TaTi5 in P-62m, (10-10) facet, 17.4 Å slab
functional: GGA-PBEsol
mean distance to the nearest neighbour: 2.777 Å
distance between the film's outermost nuclei: 16.00 Å
shortest distance between two atoms: 2.657 Å

WNbGe4 in C2/m, (110) facet, 6.2 Å slab
functional: GGA-PBEsol
mean distance to the nearest neighbour: 2.635 Å
distance between the film's outermost nuclei: 5.037 Å
shortest distance between two atoms: 2.621 Å

MnS2O6F2 in P-3, sheet, 3 layers
functional: r2SCAN+D3(BJ)
mean distance to the nearest neighbour: 1.531 Å
height between the outermost atoms: 19.79 Å
mean spacing of the layers: 6.740 Å

VPd5Au2 in I4/mmm, (100) surface, 9.8 Å film
functional: GGA-PBEsol
mean distance to the nearest neighbour: 2.636 Å
distance between the film's outermost nuclei: 8.034 Å
shortest distance between two atoms: 2.490 Å

AuSn in P4/mmm, (110) surface, 9.7 Å film
functional: r²SCAN
mean distance to the nearest neighbour: 2.964 Å
distance between the film's outermost nuclei: 7.376 Å
shortest distance between two atoms: 2.960 Å

Ir8Ru, (110) slab, slab thickness ca. 12 Å, Miller indices {100} in the underlying cubic lattice, Au substitution at the outermost Ir positions
functional: GGA-PBEsol
mean distance to the nearest neighbour: 2.649 Å
height between the outermost atoms: 9.827 Å
distance from a replaced site to the nearest atom of the rest of the film: 2.834 Å

TaTiB3 in Cmcm, (001) facet, 6.1 Å slab
functional: r²SCAN
mean distance to the nearest neighbour: 1.976 Å
distance between the film's outermost nuclei: 4.614 Å
shortest distance between two atoms: 1.714 Å

BaSr2In3 in P4/mmm, (110) surface, 8.6 Å film
functional: r²SCAN
mean distance to the nearest neighbour: 3.496 Å
distance between the film's outermost nuclei: 6.060 Å
shortest distance between two atoms: 3.408 Å

Ga2Mn2Si in P-3m1, (10-10) facet, 10.4 Å slab
functional: r²SCAN
mean distance to the nearest neighbour: 2.466 Å
distance between the film's outermost nuclei: 9.454 Å
shortest distance between two atoms: 2.407 Å

MgNi6Ge6 in P6/mmm, (10-11) surface, 7.6 Å film
functional: r²SCAN
mean distance to the nearest neighbour: 2.410 Å
distance between the film's outermost nuclei: 6.438 Å
shortest distance between two atoms: 2.325 Å

PtRh, (10-11) slab, slab thickness ca. 9 Å, Miller indices {533} in the underlying cubic lattice, Co substitution at the outermost Pt positions
functional: GGA-PBEsol
mean distance to the nearest neighbour: 2.600 Å
height between the outermost atoms: 8.224 Å
distance from a replaced site to the nearest atom of the rest of the film: 2.485 Å

ZrAl2PbO6 in P-3m1, (11-20) facet, 3.4 Å slab
functional: HSE
mean distance to the nearest neighbour: 1.885 Å
distance between the film's outermost nuclei: 2.215 Å
shortest distance between two atoms: 1.727 Å

LaI3 in Cmcm, nanosheet, thickness of 2 layers
functional: r2SCAN+D3(BJ)
mean distance to the nearest neighbour: 3.249 Å
height between the outermost atoms: 11.92 Å
mean spacing of the layers: 7.092 Å

CoTeS in P3m1, nanosheet, 1 monolayer
functional: r2SCAN+rVV10
mean distance to the nearest neighbour: 2.342 Å
height between the outermost atoms: 2.831 Å
lattice constant a: 3.338 Å

Bi2O2Se in C2/c, (100) facet, 12.4 Å slab
functional: HSE
mean distance to the nearest neighbour: 2.281 Å
distance between the film's outermost nuclei: 10.66 Å
shortest distance between two atoms: 2.093 Å

V2MgO6 in C2/c, (001) facet, 8.1 Å slab
functional: r²SCAN
mean distance to the nearest neighbour: 1.701 Å
distance between the film's outermost nuclei: 8.322 Å
shortest distance between two atoms: 1.576 Å

InSnI3 in C2/m, (110) surface, 8.6 Å film
functional: HSE
mean distance to the nearest neighbour: 2.973 Å
distance between the film's outermost nuclei: 7.401 Å
shortest distance between two atoms: 2.891 Å

LaO2 in P-1, (010) facet, 12.7 Å slab
functional: r²SCAN
mean distance to the nearest neighbour: 2.058 Å
distance between the film's outermost nuclei: 11.31 Å
shortest distance between two atoms: 1.405 Å

LaAg2Al2 in P4/nmm, (100) surface, 6.6 Å film
functional: r²SCAN
mean distance to the nearest neighbour: 2.721 Å
distance between the film's outermost nuclei: 4.400 Å
shortest distance between two atoms: 2.475 Å

TaSe2 in R-3m, nanosheet, 1 monolayer
functional: r2SCAN+D3(BJ)
mean distance to the nearest neighbour: 2.593 Å
height between the outermost atoms: 3.257 Å
lattice constant a: 3.495 Å

Rh2Mg, (10-10) slab, t ≈ 13 Å, outermost Mg atoms replaced with Al
functional: GGA-PBEsol
mean distance to the nearest neighbour: 2.596 Å
height between the outermost atoms: 11.92 Å
distance from a replaced site to the nearest atom of the rest of the film: 2.632 Å

Pd2Ag2Al in I4/mmm, (110) surface, 6.1 Å film
functional: r²SCAN
mean distance to the nearest neighbour: 2.642 Å
distance between the film's outermost nuclei: 4.291 Å
shortest distance between two atoms: 2.486 Å

RhRuHf2 in Fm-3m, (110) facet, 4.6 Å slab
functional: r²SCAN
mean distance to the nearest neighbour: 2.639 Å
distance between the film's outermost nuclei: 2.259 Å
shortest distance between two atoms: 2.632 Å

Ru3Nb2Ti in P4/mmm, (110) facet, 8.6 Å slab
functional: r²SCAN
mean distance to the nearest neighbour: 2.625 Å
distance between the film's outermost nuclei: 6.828 Å
shortest distance between two atoms: 2.526 Å